| compound | symmetry | method | remark | effective mass of electrons [m₀] |
|---|---|---|---|---|
| Ba₂SrCaTe₄ | Cmmm | LDA (VWN) | doubtful | 0.36 |